* diamond cubic Si, carbon–oxygen defect pair (C<sub>i</sub>–O<sub>i</sub>), charge +1, spin 1/2, about Cs symmetry, nucleus: Si with 4 Si at 2.33 to 2.36 Å, 5.15 Å from the atom with the most spin, mean of 2 alike: PBEsol on HSE06 geometries (remark: sensitive to the k-mesh) ∫(ρ↑ − ρ↓) dV over the atom's Voronoi cell 0.013 electrons
* beta-Si<sub>3</sub>N<sub>4</sub>, silicon–vacancy defect pair (Si<sub>N</sub>–V<sub>N</sub>), charge +1, spin 1/2, on the N site with 3 Si at a mean 1.73 Å and the N site with 3 Si at a mean 1.74 Å, about C1 symmetry, nucleus: Si with 2 N at 1.79 to 1.82 Å and 1 Si at 2.22 Å, 2.62 Å from the atom with the most spin: PBEsol on HSE06 geometries ∫(ρ↑ − ρ↓) dV over the atom's Voronoi cell 0.169 electrons
* monoclinic HfO<sub>2</sub>, nitrogen–nitrogen defect pair (N<sub>i</sub>–N<sub>i</sub>), charge +1, spin 1/2, about C1 symmetry, nucleus: Hf with 7 O at 2.04 to 2.52 Å and 2 N at 2.12 to 2.64 Å, 2.12 Å from the atom with the most spin: DD-PBE0 on HSE06 geometries (remark: this charge is never the stable one) ∫(ρ↑ − ρ↓) dV over the atom's Voronoi cell 0.013 electrons
* low quartz (SiO<sub>2</sub>), boron–gallium defect pair (B<sub>Si</sub>–Ga<sub>Si</sub>), charge -1, spin 1/2, about C1 symmetry, nucleus: Si with 4 O at 1.59 to 1.63 Å, 3.77 Å from the atom with the most spin: DD-PBE0 on HSE06 geometries ∫(ρ↑ − ρ↓) dV over the atom's Voronoi cell 0.000 electrons
* 4H-SiC [P6<sub>3</sub>mc], fluorine–vacancy defect pair (F<sub>C</sub>–V<sub>C</sub>), 4H polytype, charge 0, spin 1/2, on the quasi-cubic site of C and the quasi-cubic site of C, about C1 symmetry, nucleus: C with 4 Si at 1.86 to 1.89 Å, 1.86 Å from the atom with the most spin: r²SCAN on HSE06 geometries ∫(ρ↑ − ρ↓) dV over the atom's Voronoi cell 0.031 electrons
* ordered Hf<sub>0.5</sub>Zr<sub>0.5</sub>O<sub>2</sub> [Pc], hafnium vacancy (V<sub>Hf</sub>), polar orthorhombic phase, Hf and Zr in alternate (001) planes, charge -3, spin 1/2, about C1 symmetry, nucleus: Hf with 7 O at 2.02 to 2.24 Å, 2.11 Å from the atom with the most spin: r²SCAN on HSE06 geometries (remark: this charge is never the stable one) ∫(ρ↑ − ρ↓) dV over the atom's Voronoi cell -0.012 electrons